{"formula": "amorphous-phase InGaZnO₄", "case": "In atom (neighbours O at 2.05, 2.11, 2.15, 2.17 and 2.20 Å; nearest metal Zn at 3.01 Å; 2.26 Å from the defect) at an O vacancy (charge +2; the missing O was bonded to 2 In, 1 Ga and 1 Zn; nearest metals In at 2.3 Å, In at 2.3 Å, Zn at 2.5 Å, Ga at 2.9 Å and Ga at 3.2 Å)", "xc": "r2SCAN ΔSCF", "remark": "not checked against measurements; a learned potential made the glass; without the cell's charged background, about 0.2 eV higher per unit of positive charge", "In 3d core-level binding energy shift relative to the In average in the defect-free film [eV]": 0.46}